Compound & Symmetry & System & Functional & Computed E$_{g}$ [eV] \\
\hline
TiVRhGa & F$\bar{4}$3m & (110) surface plane, 8.6 Å film & DFT (PBEsol) & 0.00 \\
HfTiMoCo & F-43m & - & HSEsol & 0.00 \\